Task: estimate the r2SCAN meta-GGA result for CaMgGe2O6 [C2/c] (at 300 K).
Answer: frequency at which the normalised accumulated lattice thermal conductivity for 100 nm crystallites reaches 50% 100 cm-1 and frequency at which the normalised accumulated lattice thermal conductivity for 100 nm crystallites reaches 90% 311 cm-1